DFT results

Q: What does AM05 give for the (100) ScGeTe surface (No. 129) (17.2 Å film)?
A: The electronic DOS in a window of about ±0.2 eV centered on the Fermi energy is 0.479 states/eV per atom.

Q: What does AK13 give for the point defect Au_Ga (site 1 of 3) in Ga7Te10 (No. 155) (1 in 14) (remark: doubtful)?
A: The total magnetic moment per cell is 0.240 μB and the highest spin moment of any atom is 0.071 μB.

Task: estimate the HSE06 result for the (11-20) surface of BaLa2Co (P-3m1) (10.1 Å film) (remark: doubtful: it includes the strain energy of another functional's geometry).
Answer: specific surface energy 0.67 J/m2

Q: What does HSE06 give for the neutral point defect V_Sb in GaNi4Zr2Sb (No. 164) (32-atom cell)?
A: The electronic DOS in a window of about ±0.4 eV centered on the Fermi energy is 0.396 states/eV per atom.

Task: estimate the HSE06 result for Ca4O3F2 (C2/m).
Answer: theoretical bandgap 5.65 eV

Task: estimate the HSE06 result for the (11-20) Cu2Nb surface (No. 191) (10.6 Å film) (remark: doubtful).
Answer: workfunction 4.56 eV

Task: estimate the LDA result for the neutral point defect V_Ba in Mg2SrBaSi2 (No. 99) (24-atom cell, from the pure elements) (remark: doubtful: it includes the strain energy of another functional's geometry).
Answer: defect formation enthalpy ΔH_f 3.17 eV

Q: What does rVV10 give for PbBi2S4 (R-3m)?
A: The conduction-band effective mass is 0.21 m_e.

Q: What does HSE06 give for the (100) Mg3SSe2 surface (No. 71) (5.7 Å film)?
A: The specific surface energy is 0.97 J/m2.

Q: What does PET-OMAD-S (machine-learned potential) give for GaZr2Y (No. 63)?
A: The atomic volume is 22.8 Å3/atom.

Task: estimate the HSE06 result for the (010) Ga2In3P2As3 surface (No. 8) (8.2 Å film).
Answer: theoretical bandgap 1.80 eV

Q: What does vdW-DF-cx give for the (110) surface of LiMoOsAl (F-43m) (4.3 Å film) (remark: doubtful: it includes the strain energy of another functional's geometry)?
A: The specific surface energy is 2.50 J/m2.